Computed values

At the transition-state theory on rev-vdW-DF2//r2SCAN+rVV10 level, the reaction O-H* + HfCl4 → O-HfCl3* + HCl at a full inhibitor layer of bis(dimethylamino)dimethylsilane (bound by SiMe2(NMe2)2 + H* → SiC4H12N* + C2H7N; 2.0 per nm²) on amorphous TiO2 with 4.1 OH/nm² (supercell area 1.46 nm², p_gas = 10 Pa) (remark: not checked against measurements; from a constrained structure, not a true saddle; one patch of a glass that a learned potential made; the products lie above the transition state; the separated products may be too high; with estimated vibrations) shows a log10 of the net turnover frequency in s⁻¹ at 150 °C, neglecting competing reactions of 3.4, a log10 of the net turnover frequency in s⁻¹ at 250 °C, neglecting competing reactions of 3.0 and a log10 of the net turnover frequency in s⁻¹ at 350 °C, neglecting competing reactions of 2.6.
At the ωB97M-V/SMD//B3LYP-D4 with 12 explicit outer waters level, the aqueous equilibrium [Ag(H2O)4]⁺ + C3H4N2 ⇌ [Ag(C3H4N2)(H2O)2]⁺ + 2 H2O (ligand, in any protonation state: pyrazole) (remark: this method missed its lab check; the method's mean absolute error on like measurements is 1.8 log units) shows a log10 K_assoc at T = 25 °C of 2.9 and a standard Gibbs free energy of reaction at 25 °C of -16.8 kJ/mol.
At the r2SCAN+rVV10 level, o-ZrO2 (Pca2₁, polar) ((111) film, biaxial strain ε = +3%, uniform switching, spacer layer becoming polar and polar layer becoming spacer) shows an average anion displacement relative to the cations of 0.478 Å and a mean effective charge of an anion over its switching displacement of -1.95 e.
At the LAK with a full core hole on r2SCAN geometries level, an O atom (neighbours Ga at 1.92 Å (which has 4 O), In at 2.19 Å (5 O), In at 2.23 Å (5 O), Zn at 2.23 Å (4 O); 3.85 Å from the defect) at an O vacancy (charge 0; the missing O was bonded to 2 Ga and 1 Zn; nearest metals Ga at 2.1 Å, Ga at 2.4 Å, Zn at 2.6 Å, In at 3.6 Å and In at 3.6 Å) in underdense amorphous InGaZnO4 of density 4.75 g/cm³ (1 eV broadening, energies calibrated against the measured ZnO peak) (remark: such values missed their lab check; a learned potential made the glass) shows a leading-edge position of the O K-edge XAS at σ_abs = 0.25 Mb of 531.62 eV, a center of gravity of the O K-edge absorption from 528 to 548 eV of 538.28 eV, an energy position of peak 1 of 4 in the O K-edge X-ray absorption near-edge structure of 534.0 eV, an E_peak (O K-edge XAS, 2nd of 4 peaks) of 537.2 eV, a photon energy at the 3rd of 4 O K-edge absorption maxima of 538.9 eV and a position of the 4th of 4 absorption peaks at the O K edge of 545.6 eV.
At the CCSD(T)//PBE0-D3(BJ) level, the gas-phase reaction SH → S + H (remark: not checked against measurements) shows a DH_298 (bond dissociation enthalpy) of 348.8 kJ/mol.
At the HSE level, Mn replacing Y in monoclinic Al₃N₄Y in Cm, #8 (atomically ordered alloy) (remark: this method missed its lab check) shows a most positive stable charge state of 2 e and a lower limit of the stable charge states of -1 e.
According to HSE06-D3(BJ)//r2SCAN+rVV10, the reaction O-H* + Mo(cht)(CO)3 → O-Mo(CO)3(cht·H)* (Mo(cht)(CO)3 = tricarbonyl(cycloheptatriene)molybdenum) on a-MoO3 surface (4.1 OH nm⁻²) representing the native oxide of molybdenum (supercell area of 1.46 nm²) (remark: r2SCAN+rVV10 missed its lab check on barriers; an electron probably moves on adsorption; its electronic state is in doubt; one patch of a glass that a learned potential made) has a surface reaction barrier starting from the adsorbed state of 2.11 eV.
At the dielectric-dependent range-separated hybrid r2SCAN level, an adatom of B on free-standing monolayer 2H-WS2 (remark: the same atoms are lower as another defect; such values missed their lab check) shows a (+1/0) charge transition level above the VBM of 1.51 eV, a (+1/0) charge transition level below the CBM of 1.41 eV, a CTL (+1/0) w.r.t. vacuum of -4.92 eV, a (0/-1) charge transition level above the VBM of 2.47 eV, a (0/-1) charge transition level below the CBM of 0.46 eV and a CTL (0/-1) w.r.t. vacuum of -3.96 eV.